{"compound": "metal-insulator-metal stack of monoclinic (010) ZrO2 with (001) TiN electrodes and an additional oxygen dose of 5.5 × 10¹⁴ atoms/cm²", "system": "O atom (bonded to 4 Zr at 2.13 to 2.34 Å; 4.5 Å into the monoclinic ZrO2(010) from the electrode's outer plane) in a stack", "method": "LAK ΔSCF on r2SCAN geometries", "remark": "atoms' shifts narrowly missed their lab check; one small model of the interface; the shift's zero is unsure by a few tenths of an eV", "EB − ⟨EB⟩ for O 1s (average taken in monoclinic ZrO2(010), 3–5.5 Å from the metal) [eV]": 0.30}
{"compound": "Ce-doped polar orthorhombic HfO2 (Pca2₁) with Ce on 6.25% of cation sites", "system": "biaxially strained (-3%) (001) film, single Hf30Ce2O64 SQS, coherent polarization reversal by exchange of the polar and nonpolar spacer layers", "method": "HSE06 on r2SCAN+rVV10 geometries", "remark": "not checked against measurements", "polarization reversal barrier [meV per formula unit]": 66.0}
{"compound": "Mo(N(CH3)2)4 adsorbed on Mo(110) precovered with 1.7 N(CH3)2 per nm²", "system": "1.75 nm² cell", "method": "rev-vdW-DF2", "q_ads (Bader) [e]": -1.02, "adsorption-induced work function change [eV]": -0.66, "highest harmonic vibrational frequency of the adsorbate [cm-1]": 3098}
{"compound": "LuOs2", "space_group": "P6_3/mmc", "method": "r2SCAN + Boltzmann transport", "remark": "this method missed its lab check; the mean free path is too short for Boltzmann transport to be reliable", "electrical resistivity due to phonon scattering at 673 K, current along a [μΩ cm]": 234, "phonon-limited electrical resistivity along c at 673 K [μΩ cm]": 105, "ρph,avg at 673 K (average over directions) [μΩ cm]": 166}
{"compound": "zinc-blende GeSi", "system": "point defect Zn_i, ordered structure, neutral charge state", "method": "DFT-r2SCAN", "diagonal element of the isotropic on-site force-constant matrix of Zn [eV/Å²]": 5.8}
{"compound": "gas-phase reaction InMe2Cl + NH3 → InMe2(NH2) + HCl", "method": "CCSD(T)//PBE0-D3(BJ)", "remark": "not checked against measurements", "298 K reaction enthalpy [kJ/mol]": 113.8}
{"compound": "(-301) twin plane in monoclinic HfO2", "method": "DFT-r2SCAN", "remark": "from thin grains and few k-points, so it can be tenths of an eV off; the two grains' band edges are offset, which narrows the gap; a lower structure may exist", "topmost occupied level with respect to the bulk VBM [eV]": 0.23, "lowest empty level referenced to the bulk CBM [eV]": 0.03}
{"compound": "pristine Ta(110)", "system": "C atom (bonded to 3 H and O) of intact adsorbed MeOH, surface concentration Γ = 0.81 nm⁻²", "method": "RPBE ΔSCF on r2SCAN+rVV10 geometries", "remark": "at best metastable, as a reacted form is lower", "Fermi-referenced C 1s XPS binding energy calibrated to a single measured peak [eV]": 286.41}
{"compound": "InP3", "space_group": "R-3m", "system": "r2SCAN structure", "method": "LAK + Boltzmann transport with a constant mean free path", "remark": "not checked against measurements; its Fermi surface is small, so slight doping could change this greatly", "[ρ(B) − ρ(0)]/ρ(0) (orbital, B ⊥ J, mean of three axes, Bλ = 100 T nm) [%]": 1.9, "[ρ(B) − ρ(0)]/ρ(0) (orbital, B ⊥ J, mean of three axes, Bλ = 1000 T nm) [%]": 110, "orbital magnetoresistance with field parallel to current (average of three axes, B times mean free path = 100 T nm) [%]": 0.28, "orbital magnetoresistance with field parallel to current (average of three axes, B times mean free path = 1000 T nm) [%]": 2.7}
{"compound": "the reaction CH3C(CH2)CH3* → CH3C(CH2)CH2* + H* on Mo/N-terminated β-Mo2N(001)", "method": "rev-vdW-DF2", "remark": "this method missed its lab check", "energy barrier for the surface reaction from the adsorbed initial state [eV]": 0.40, "transition-state level on the energy profile, with the gas-phase reactant as zero [eV]": -1.03}
{"compound": "reaction IrCp(CO)2* → Ir(CO)2* + (Cp)* on Si-terminated IrSi(011) (axes b < a < c)", "method": "rev-vdW-DF2", "remark": "this method puts whole depositions too far uphill", "ΔEr (each adsorbed species calculated separately) [eV]": -1.02}
{"compound": "antiparallel bilayer of MoSe2 in AbA AcA stacking", "system": "stacking sequence read from the bottom up, capital letters denote anions", "method": "HSE06-D3(BJ) on r2SCAN+rVV10 geometries", "remark": "not checked against measurements; sensitive to the layer spacing, which this method didn't relax", "energy measured from that of the AbA BaB registry [meV per unit cell]": 133.85}
{"compound": "antipolar Pbca phase of ZrO2 with 6.25% of the cations replaced by Al, another 6.25% by Y and 3.12% of the O atoms removed for charge compensation", "system": "no applied stress, one SQS realization with cell contents Zr28Al2Y2O62", "method": "r2SCAN+rVV10", "volume/cation [Å³]": 33.56}
{"compound": "am-InGaZnO4", "system": "O atom (bonded to 2 In and 2 Ga; 2.83 Å from the defect) at an O vacancy holding one H (charge +1; as H on metal; the missing O was bonded to 1 In, 1 Ga and 1 Zn; nearest metals Ga at 1.7 Å, Zn at 2.1 Å, In at 2.3 Å, Zn at 2.8 Å and Zn at 3.0 Å)", "method": "LAK on r2SCAN geometries", "remark": "such values missed their lab check; a learned potential made the glass", "C_Q (e²qQ/h) of ¹⁷O [MHz]": 1.77}
{"compound": "amorphous SiO2 after drying, with exposed, strained Si and a free OH coverage of 1.4 per nm²", "system": "Mo(CO)6 adsorbed, 1.45 nm² surface unit cell, gas-phase pressure of 10 Pa", "method": "transition-state theory on optB88-vdW//r2SCAN+rVV10", "remark": "not checked against measurements; one patch of a glass that a learned potential made; the slab has a lower form", "log10(θ) at adsorption-desorption equilibrium for the intact molecule, 250 °C, reactions ignored": -6.1}
{"compound": "4H-SiC(0001), with one OH on each top Si atom", "system": "surface O atom (bonded to Si; accepting an H bond from N, accepting 2 H bonds from O; level with the adsorbate-free surface's top heavy atom) beside reacted Zr(NMe2)4 (turned into C8H26N4Zr (with H2 from the slab, on O)), coverage 1.02 per nm²", "method": "PBEsol ΔSCF on r2SCAN+rVV10 geometries", "remark": "its lab check passed, but had no case like this; an idealized termination; other products may be lower", "O 1s XPS peak position on a binding-energy scale zeroed at the adsorbate-free surface's vacuum level and calibrated with one measured line [eV]": 534.12}
{"compound": "fcc iridium", "system": "point defect Cu_Ir", "method": "DFT-r2SCAN", "remark": "the same calculation in PBEsol missed its lab check", "triply degenerate eigenvalue of the elastic dipole tensor (> 0 for dilatation of the crystal) [eV]": -4.4}
{"compound": "SiH2I2 adsorbed on β-Si3N4(0001) with 6.0 F and 6.0 NH per nm²", "system": "coverage 0.67 per nm², intact", "method": "r2SCAN+rVV10", "adsorbate net charge from Bader analysis [e]": 0.05, "adsorption-induced vacuum level shift [eV]": 0.08}
{"compound": "gas-phase dissociative ionization e⁻ + InBr3(OMe2) → InBr3 + Me2O⁺ + 2 e⁻", "method": "B2GP-PLYP-D3(BJ)//ωB97X-D3(BJ)", "remark": "not checked against measurements", "thermochemical threshold at 0 K [eV]": 10.83}
{"compound": "a single Ru adatom on monolayer MoS2", "method": "transition-state theory on r2SCAN+rVV10", "remark": "this method missed its lab check on barriers", "per-path rate constant for hopping in the lowest-barrier direction at 25 °C [s⁻¹]": 0.011, "per-path rate constant for hopping in the lowest-barrier direction at 100 °C [s⁻¹]": 9.9, "per-path rate constant for hopping in the lowest-barrier direction at 250 °C [s⁻¹]": 24000, "per-path rate constant for hopping in the lowest-barrier direction at 400 °C [s⁻¹]": 1.8e+06}
{"compound": "a-InGaZnO (In:Ga:Zn = 1:2:1)", "system": "Ga atom (bonded to 4 O at 1.83 to 1.89 Å) (the lower in coupling of 2 such), no defects, quench #4", "method": "r2SCAN with semicore states", "remark": "such values missed their lab check; a learned potential made the glass", "⁷¹Ga quadrupole coupling constant (C_Q) [MHz]": -17.3}
{"compound": "one Co atom on free-standing monolayer h-BN with a 21.8° tilt boundary of pentagons and heptagons, with B-B bonds", "system": "where it lands from above, in a periodic sheet of 96 atoms", "method": "HSE06+rVV10 on r2SCAN+rVV10 geometries", "remark": "the cell has a second, opposite boundary", "E_HOMO vs. vacuum level on the side with the atom [eV]": -4.03, "lowest unoccupied level relative to vacuum on the atom side [eV]": -2.38}
{"compound": "bare a-Al2O3 surface", "system": "surface O atom (bonded to H and 2 Al; level with the adsorbate-free surface's top heavy atom) beside reacted HCl (split into Cl (on Al) and H (on O)), surface concentration Γ = 0.90 nm⁻²", "method": "r2SCAN+rVV10", "remark": "one small patch, and a learned potential made the glass; other products may be lower", "length of the O–H bond [Å]": 0.96, "minimum bond distance r_min(O–Al) [Å]": 1.83, "maximum bond distance r_max(O–Al) [Å]": 1.90}
{"compound": "Ru(0001)-p(2×2)-O (θ = 1/4, hcp sites)", "system": "C atom (in C6H5S; bonded to H and 2 C, and to Ru of the surface; C-C 1.41 to 1.44 Å, C-surface Ru 2.36 Å) of reacted PhSH (split into C6H5S (on O and Ru) and H (on Ru)), surface concentration Γ = 0.99 nm⁻²", "method": "r2SCAN ΔSCF on r2SCAN+rVV10 geometries", "remark": "not checked against measurements; other products may be lower", "core-level C 1s binding-energy shift (relative to C bonded to H and 2 C in gaseous PhSH, 1.39 and 1.40 Å from its heavy neighbours, after adding the adsorbate-free surface's work function) [eV]": -0.69, "initial-state part of the C 1s shift (relative to C bonded to H and 2 C in gaseous PhSH, 1.39 and 1.40 Å from its heavy neighbours, after adding the adsorbate-free surface's work function) [eV]": 2.03, "final-state (screening) part of the C 1s shift (relative to C bonded to H and 2 C in gaseous PhSH, 1.39 and 1.40 Å from its heavy neighbours, after adding the adsorbate-free surface's work function) [eV]": -2.72}